| Crystal | Symmetry | Case | Functional | Remark | Result |
|---|---|---|---|---|---|
| Si(111) surface with each topmost Si atom capped by one CH3 | - | F atom (bonded to C of the surface) of reacted XeF2 (split into Xe (with no bond to the surface), CH3F (with CH3 from the slab, with no bond to the surface) and F (on Si)), surface coverage 0.87 nm⁻² | PBEsol ΔSCF on r2SCAN+rVV10 geometries | its lab check passed, but had no case like this; other products may be lower | F 1s core ionization energy (relative to the vacuum level of the surface with no adsorbate, calibrated using one experimental peak) 691.41 eV |
| OCFO(a) → CFO(a) + O(a) on the Cu(111) facet | - | - | harmonic transition-state theory on optB88-vdW//rev-vdW-DF2 | the same calculation in rev-vdW-DF2 missed its lab check on barriers | log10(k_f/s⁻¹) at 200 °C -7.8; log10(k_f/s⁻¹) at 300 °C -4.2; log10(k_f/s⁻¹) at 400 °C -1.8; log10 of the backward rate constant in site⁻¹ s⁻¹ at 300 °C and unit coverages 6.6 |
| amorphous Ga-Zn oxide (Ga:Zn = 2:1) | - | O atom (neighbours Ga at 1.83 Å (which has 4 O), Ga at 1.87 Å (4 O), Ga at 2.04 Å (5 O)), defect-free, quenched sample 1, 1 eV broadening, energy scale calibrated to ZnO's measured peak | LAK with a full core hole on r2SCAN geometries | such values missed their lab check; a learned potential made the glass | O K-edge absorption onset at a cross section of 0.25 Mb 532.25 eV; O K-edge absorption centroid position in the 528–548 eV window 539.09 eV; O K-edge NEXAFS peak position (1st of 2) 534.2 eV; E_peak (O K-edge XAS, 2nd of 2 peaks) 538.0 eV |
| SiF3I* ⟶ SiF3* + I* on the Si-terminated ZrSi2(021) surface (c < a < b) | - | - | RPBE//rev-vdW-DF2 | not checked against measurements | Δ_rE for separately adsorbed species -1.42 eV |
| amorphous oxide with a metal composition of In:Ga:Zn = 2:3:1 | - | O atom (bonded to 3 Ga and 1 Zn at 1.87 to 2.50 Å), pristine, quenched model 4 | r²SCAN | such values missed their lab check; a learned potential made the glass | ¹⁷O quadrupolar coupling constant C_Q 4.52 MHz; quadrupole asymmetry parameter η 0.39 |
| O-site Cl in amorphous Ga-Zn mixed oxide ([Ga]:[Zn] = 1:2) | - | fourfold O site in the pristine host with Ga at 1.85 Å and Zn at 2.01, 2.01 and 2.10 Å, E_F = E_C, ½Cl2 and ½O2 as references | r²SCAN | a learned potential made the glass; not checked against measurements; one site in one model; may include the glass's own relaxation; includes a lasting rearrangement of the glass | defect formation energy, q = +1 1.46 eV |
| wurtzite AlN | - | (Si_Al + Ge_Al) complex, charge -1, spin 1/2, about Cs symmetry, nucleus: Ge with 2 N at 2.03 Å, part of the defect and with the most spin | HSE | this charge is never the stable one; the isotropic part lacks core polarization | ⁷³Ge isotropic HF parameter a 33.6 MHz; ⁷³Ge anisotropic hf coupling A_aniso (A∥ = A_iso + 2A_aniso) -27.9 MHz |
| zinc blende ZnSe | - | (Vac_Zn + Vac_Se) complex, charge -2, atom: Zn with 3 Se at 2.55 to 2.61 Å and 2 Zn at 2.89 Å, 1.8 Å from the defect | r2SCAN ΔSCF | such values missed their lab check, which had only other elements | E_B(Zn 2p) − E_B(Zn 2p, perfect crystal) -0.54 eV; initial-state contribution to the Zn 2p core-level shift relative to the perfect crystal -0.45 eV; final-state relaxation contribution to the Zn 2p BE shift from the perfect-lattice value -0.09 eV |
| gaseous Cu(OEt) | - | name: ethoxocopper | G0W0@ωB97X-D3(BJ)//ωB97X-D3(BJ) | not checked against measurements | IE of occupied level 7, numbered from the top with degenerate levels merged 12.9 eV; IE of occupied level 8, numbered from the top with degenerate levels merged 13.7 eV; IE of occupied level 9, numbered from the top with degenerate levels merged 14.8 eV; IE of occupied level 10, numbered from the top with degenerate levels merged 15.4 eV; IE of occupied level 11, numbered from the top with degenerate levels merged 19.4 eV; IE of occupied level 12, numbered from the top with degenerate levels merged 23.2 eV |
| h-BN | P63/mmc | C on B's site next to a vacancy of B, at the measured lattice, charge 0, spin 1, about Cs symmetry | PBEsol on HSE06 geometries | not fully relaxed | integrated spin density summed over all B sites 0.06 electrons; integrated spin density summed over all C sites 0.00 electrons; integrated spin density summed over all N sites 1.94 electrons |
| a C dangling bond (backed by three Si) with added O near the interface of SiO2 on the polar faces of 4H-SiC | - | 1.0 Å into the 4H-SiC from interface 2, the C face, (000-1), of 4H-SiC against SiO2 | HSE | one site in one model; a lower structure may be missing; the passivant also bonds to other atoms; this method missed its lab check | trap energy E_T − E_V for the 0/-1 transition, with E_V of 4H-SiC 1.75 eV |
| N_i beneath the ferromagnetic Co(0001) surface | - | N coverage 4.2 atoms/nm² (2 per cell), most weakly bound atom at its most stable site 2.15–4.3 Å below the surface, the rest staying adsorbed | rev-vdW-DF2 | - | maximum displacement d_max of any host atom in response to all N in the supercell 0.17 angstrom; total host strain energy E_strain from all N atoms in the cell 0.56 eV |
| aqueous cleavage of the Si-O bond of Si(C(CH3)3)(CH3)2-OSiH3 (a cluster model of a silylated oxide or low-k film) by water (helped by H3PO4) | - | with 3 extra water molecules treated explicitly, 1 mol L⁻¹ etchant, direct pathway involving no adduct | r2SCAN-D4/SMD//B3LYP-D4 | this method missed its lab check | maximum Gibbs energy rise from the reactants or any minimum to a later transition state at 25 °C 124.0 kJ/mol; log10(k_Eyring/s⁻¹) per bond at 25 °C with 1 mol/L etchant -8.9 |
| Ni growth on Ni(111) by thermal ALD with Ni(tmeda)Cl2 and H2 pulses, in that order | - | doses: 10 Pa for 2 s then 100 Pa for 10 s, with 5 s purges, tmeda: tetramethylethylenediamine | a mean-field microkinetic model on r2SCAN+rVV10//rev-vdW-DF2 (worse than guessing on published processes) | this model missed its lab check; the model has no sink for the precursor's carbon, so any that stays limits growth; the precursor may be bound too weakly, as this method favours another spin | minimum ALD-window substrate temperature (50–400 °C scanned) 275 °C |
| zinc-blende GaSb | F-43m | Cr on Ga's site, net spin 3 μB at charge 0 and 4 μB at charge -1 | r²SCAN | may be a broken-symmetry spin state; from an extrapolated curve; such barriers missed their lab check, and real ones can be far lower | classical barrier to electron trapping by the defect in charge state 0, from configuration-coordinate curves 0.02 eV; classical hole-capture energy barrier from the crossing of the configuration-coordinate curves, initial charge -1 0.20 eV |
| step CH3OH* → CH3O* + H* on DMPD-precovered Ru(10-15) (1.2 DMPD/nm²) | - | 1.69 nm² cell, dmpd: 2,4-dimethylpentadienyl | rev-vdW-DF2 | not checked against measurements | Δ_rE for separately adsorbed species -0.76 eV |
| α-cristobalite SiO2(101) with 2.4 trimethylsilyl-capped oxygen atoms and 2.4 OH groups per nm² | - | gain peak (mostly the umbrella of CH3 bonded to Si) in the infrared difference spectrum (after less before, reacting groups only, field normal to the surface, 20 cm-1 line width) of the step O-H* + HfCl4 → O-HfCl3* + HCl, 1.6 nm² per periodic cell | r2SCAN+rVV10 | not checked against measurements; one of several forms of this termination; the product may have lower forms | increase in I_IR per cell, reported as one line of the same peak amplitude 12 km/mol |
| hydroxyl-terminated α-Al2O3(0001), 15.3 bridging OH per nm² | - | reaction O-H* + SbCl3 → O-SbCl2* + HCl (first ligand exchange), in-plane supercell area 1.37 nm² | r2SCAN+rVV10 | - | change in activation energy on including ZPE, with the adsorbed state as the initial state -0.13 eV; ΔE_ZPE of the TS with respect to the separated reactants -0.12 eV; zero-point correction to E_ads before reaction 0.02 eV; zero-point vibrational contribution to the energy of reaction, from isolated reactants to isolated products -0.15 eV |
| wurtzite ZnO with S on 8.33% of the anion sites | - | stress-free, Zn48O44S4 cell | HSE | not checked against measurements | static dielectric constant in the c-plane, strain-clamped 8.44; static dielectric constant parallel to c at constant strain, ε_∥^S 9.47 |
| zinc blende GaAs | F-43m, #216 | Zn_i, net charge: +1, unpaired electrons: 1 | HSE06 (partly with r2SCAN force constants) + T-matrix | not checked against measurements; the defect's scattering is probably a little low; a charged defect's resonance can depend on the cell's size; leaves out scattering by the defect's spin or reorientation; from a small supercell, whose images affect the defect strongly | lowest phonon scattering resonance frequency (sharp or broad) from phase-shift analysis 3.7 THz |
| O in bcc W (at the Σ13 (510)[001] STGB) | - | interstitial dopant, areal concentration 1.3×10¹⁸ m⁻² | LAK + Landauer transport | the same calculation in r2SCAN missed its lab check on pure metals' clean boundaries; may not be converged | solute-induced increase in specific grain boundary resistance 0.287 fΩ m²; area-normalized resistance 1.14 fΩ m²; average probability of electron reflection 47.0 %; Landauer conductance per unit area 0.4111 ×10¹⁵ S/m² |
| 2×1 reconstructed (001) surface of 3C-SiC covered with H | - | neutral N atom on Si's site, in-plane supercell area 1.52 nm² | HSE06-D3(BJ)//r2SCAN+rVV10 | r2SCAN+rVV10 missed its lab check; includes a rearrangement of the surface; its electronic state is in doubt; the dopant has lost some of that site's bonds | segregation energy from the ninth to the top atomic layer, negative if favourable -3.36 eV |
| Ge(100)-(2×1), with one Cl on each dimer atom, after adsorbing 0.8 O per nm² | - | removal of one surface atom as GeCl(g), 1.28 nm² cell | rev-vdW-DF2//r2SCAN+rVV10 | not checked against measurements; a rebuilt layer, which a real surface needn't reach; an upper bound | E_rem, lowest value among the sites found, any ligands sourced from the surface 3.79 eV |
| polar orthorhombic (Pca21) ZrO2 with Ge on 6.25% of the cation sites and Ti on 6.25% of the cation sites | - | stress-free, one quasi-random Zr28Ge2Ti2O64 cell, uniform polarization reversal with oxygen crossing the cation planes, through Pbcm | GGA-PBEsol | not checked against measurements; the polar phase is strongly distorted | polarisation switching barrier 128.8 meV per formula unit; energy of the polarization-reversed state with respect to the starting state, for a fixed dopant arrangement 0.1 meV per formula unit; ferroelectric polarization P_s along c, half of the total reversal 2P_s 81.1 μC cm⁻² |